[vdW-DF3-opt1] γ-nitrogen (N): reciprocal of the direction-averaged inverse hole effective mass = 4.579 m_0
[DFT-PBEsol] CrPt5 (P4/mmm, No. 123): bulk elastic modulus = 288 GPa
[PET-OMat-S (machine-learned potential)] CrHf3N6Ta2 (C2/m, No. 12) (remark: without LO-TO splitting): ω_max(Γ) = 569 cm⁻¹
[DFT-PBEsol] Fe6GeSn (P4/mmm, No. 123): magnetic moment per atom = 1.58 μ_B/atom
[DFT-PBEsol] CdCuSe4Ti (I-4, No. 82): atomic volume = 24.5 Å3/atom
[DFT-PBEsol] LuNdO2 (R-3m, No. 166): formation enthalpy = -3.02 eV atom⁻¹
[DFT-r2SCAN] Ag4TeO5 (I4): DOS near EF (about ±0.2 eV) = 0.339 states/eV per atom
[MACE-MPA-0 (machine-learned potential)] UNi4Al (F-43m), +2% biaxial strain in the (001) plane: atomic volume = 13.9 Å3/atom